Simulation summary

When the reaction BC* → B* + C* on Mo(110) is calculated with harmonic transition-state theory on rev-vdW-DF2 (remark: this method missed its lab check on barriers), the decadic logarithm of the forward rate coefficient in s⁻¹ at 200 °C is 0.3, the decadic logarithm of the forward rate coefficient in s⁻¹ at 300 °C is 2.6, the decadic logarithm of the forward rate coefficient in s⁻¹ at 400 °C is 4.2 and the log10 of the reverse rate constant in s⁻¹ at 300 °C, per site at unit coverages is 5.9.